{"formula": "TlNbO3", "sg": "Ima2, #46", "xc": "r²SCAN with spin-orbit coupling", "spin splitting at the valence edge in r2SCAN [meV]": 11, "spin splitting at the conduction edge in r2SCAN [meV]": 0.000, "Rashba coefficient of the conduction edge in r2SCAN [eV Å]": 0.05, "valley splitting of the valence edge in r2SCAN [meV]": 11}
{"formula": "ZrOSe", "sg": "P3m1, #156", "xc": "r²SCAN with spin-orbit coupling", "spin splitting at the valence edge in r2SCAN [meV]": 0.000, "Rashba coefficient of the valence edge in r2SCAN [eV Å]": 0.00, "spin splitting at the conduction edge in r2SCAN [meV]": 68, "valley splitting of the valence edge in r2SCAN [meV]": 0.000}
{"formula": "Bi2MgSe4", "sg": "R-3m", "xc": "r²SCAN with spin-orbit coupling", "spin splitting at the valence edge in r2SCAN [meV]": 0.000, "Rashba coefficient of the valence edge in r2SCAN [eV Å]": 0.00, "spin splitting at the conduction edge in r2SCAN [meV]": 0.000, "Rashba coefficient of the conduction edge in r2SCAN [eV Å]": 0.00, "valley splitting of the valence edge in r2SCAN [meV]": 0.000}
{"formula": "Li3LuBi2", "sg": "I-42d, #122", "xc": "r²SCAN with spin-orbit coupling", "spin splitting at the valence edge in r2SCAN [meV]": 58, "Rashba coefficient of the valence edge in r2SCAN [eV Å]": 0.50, "spin splitting at the conduction edge in r2SCAN [meV]": 0.000, "Rashba coefficient of the conduction edge in r2SCAN [eV Å]": 0.08, "share of the conduction edge's spins on one axis in r2SCAN [%]": 50}
{"formula": "RhGe3P3", "sg": "Cm, #8", "xc": "r²SCAN with spin-orbit coupling", "spin splitting at the valence edge in r2SCAN [meV]": 10, "spin splitting at the conduction edge in r2SCAN [meV]": 2, "Rashba coefficient of the conduction edge in r2SCAN [eV Å]": 0.12, "share of the conduction edge's spins on one axis in r2SCAN [%]": 96, "overall share of the conduction edge's spins on one axis in r2SCAN [%]": 68}
{"formula": "Sr2HfGeO6", "sg": "I4/m, #87", "xc": "r²SCAN with spin-orbit coupling", "spin splitting at the valence edge in r2SCAN [meV]": 0.000, "Rashba coefficient of the valence edge in r2SCAN [eV Å]": 0.00, "spin splitting at the conduction edge in r2SCAN [meV]": 0.000, "Rashba coefficient of the conduction edge in r2SCAN [eV Å]": 0.00, "valley splitting of the valence edge in r2SCAN [meV]": 0.000}
{"formula": "Zn2Hf3Ta2O13", "sg": "P1, #1", "xc": "r²SCAN with spin-orbit coupling", "spin splitting at the valence edge in r2SCAN [meV]": 2, "Rashba coefficient of the valence edge in r2SCAN [eV Å]": 0.04, "spin splitting at the conduction edge in r2SCAN [meV]": 21, "valley splitting of the valence edge in r2SCAN [meV]": 0.000}
{"formula": "KNbSe2", "sg": "P63/mmc, #194", "xc": "r²SCAN with spin-orbit coupling", "spin splitting at the valence edge in r2SCAN [meV]": 0.000, "Rashba coefficient of the valence edge in r2SCAN [eV Å]": 0.00, "spin splitting at the conduction edge in r2SCAN [meV]": 0.000, "Rashba coefficient of the conduction edge in r2SCAN [eV Å]": 0.00, "valley splitting of the valence edge in r2SCAN [meV]": 0.000}
{"formula": "Na2BiSb", "sg": "P21/c, #14", "xc": "r²SCAN with spin-orbit coupling", "spin splitting at the valence edge in r2SCAN [meV]": 0.000, "Rashba coefficient of the valence edge in r2SCAN [eV Å]": 0.00, "spin splitting at the conduction edge in r2SCAN [meV]": 0.000, "Rashba coefficient of the conduction edge in r2SCAN [eV Å]": 0.00, "valley splitting of the valence edge in r2SCAN [meV]": 0.000}
{"formula": "Tl3TaTe4", "sg": "I-43m, #217", "xc": "r²SCAN with spin-orbit coupling", "spin splitting at the valence edge in r2SCAN [meV]": 0.000, "spin splitting at the conduction edge in r2SCAN [meV]": 152, "Rashba coefficient of the conduction edge in r2SCAN [eV Å]": 1.46, "share of the conduction edge's spins on one axis in r2SCAN [%]": 100, "overall share of the conduction edge's spins on one axis in r2SCAN [%]": 33}
{"formula": "CsIO3", "sg": "R3m, #160", "xc": "r²SCAN with spin-orbit coupling", "spin splitting at the valence edge in r2SCAN [meV]": 22, "Rashba coefficient of the valence edge in r2SCAN [eV Å]": 0.25, "share of the valence edge's spins on one axis in r2SCAN [%]": 50, "overall share of the valence edge's spins on one axis in r2SCAN [%]": 50, "spin splitting at the conduction edge in r2SCAN [meV]": 57}
{"formula": "Cs2PbSn", "sg": "C2/c", "xc": "r²SCAN with spin-orbit coupling", "spin splitting at the valence edge in r2SCAN [meV]": 0.000, "Rashba coefficient of the valence edge in r2SCAN [eV Å]": 0.00, "spin splitting at the conduction edge in r2SCAN [meV]": 0.000, "Rashba coefficient of the conduction edge in r2SCAN [eV Å]": 0.00, "valley splitting of the valence edge in r2SCAN [meV]": 0.000}
{"formula": "Pb4Te3Se", "sg": "R3m, #160", "xc": "r²SCAN with spin-orbit coupling", "spin splitting at the valence edge in r2SCAN [meV]": 14, "Rashba coefficient of the valence edge in r2SCAN [eV Å]": 1.72, "share of the valence edge's spins on one axis in r2SCAN [%]": 50, "overall share of the valence edge's spins on one axis in r2SCAN [%]": 50, "spin splitting at the conduction edge in r2SCAN [meV]": 11}
{"formula": "elpasolite Cs2NaBiF6", "sg": "Fm-3m", "xc": "r²SCAN with spin-orbit coupling", "spin splitting at the valence edge in r2SCAN [meV]": 0.000, "Rashba coefficient of the valence edge in r2SCAN [eV Å]": 0.00, "spin splitting at the conduction edge in r2SCAN [meV]": 0.000, "Rashba coefficient of the conduction edge in r2SCAN [eV Å]": 0.00, "valley splitting of the valence edge in r2SCAN [meV]": 0.000}
{"formula": "TaSiCl8", "sg": "Pm, #6", "xc": "r²SCAN with spin-orbit coupling", "spin splitting at the valence edge in r2SCAN [meV]": 0.000, "Rashba coefficient of the valence edge in r2SCAN [eV Å]": 0.01, "spin splitting at the conduction edge in r2SCAN [meV]": 0.000, "Rashba coefficient of the conduction edge in r2SCAN [eV Å]": 0.01, "valley splitting of the valence edge in r2SCAN [meV]": 0.000}
{"formula": "PbCN2", "sg": "Pnma, #62", "xc": "r²SCAN with spin-orbit coupling", "spin splitting at the valence edge in r2SCAN [meV]": 0.000, "Rashba coefficient of the valence edge in r2SCAN [eV Å]": 0.00, "spin splitting at the conduction edge in r2SCAN [meV]": 0.000, "Rashba coefficient of the conduction edge in r2SCAN [eV Å]": 0.00, "valley splitting of the valence edge in r2SCAN [meV]": 0.000}